Calculated properties

GeSeO [P3_1] | DFT (PBEsol) | enthalpy of mixing ΔH_mix from the P3121 end members GeO2 and GeSe2: 72.56 meV atom⁻¹